Calculated properties

Task: estimate the harmonic transition-state theory on rev-vdW-DF2 result for the reaction Ru(C2H5)Cp(CO)2* → Ru(cyclo[CCHCHCHCH])(C2H5)(CO)2* + H* on Ru(10-11) (remark: this method missed its lab check on barriers).
Answer: log10 k_f(200 °C) in s⁻¹ 11.4, log10 k_f(300 °C) in s⁻¹ 11.6, log10 k_f(400 °C) in s⁻¹ 11.8 and log10 of the fraction of gas-phase collisions with the surface that lead to reaction at 300 °C 0.0

Q: What does harmonic transition-state theory on r2SCAN+rVV10//rev-vdW-DF2 give for Al(CH3)Cl2* → AlCl2* + CH3* on Mo(111) (remark: the same calculation in rev-vdW-DF2 missed its lab check on barriers)?
A: The log10 k_f(200 °C) in s⁻¹ is 6.6, the log10 k_f(300 °C) in s⁻¹ is 7.6, the log10 k_f(400 °C) in s⁻¹ is 8.3, the log10 of the backward rate constant in site⁻¹ s⁻¹ at 300 °C and unit coverages is 8.3 and the log10 of the fraction of gas-phase collisions with the surface that lead to reaction at 300 °C is 0.0.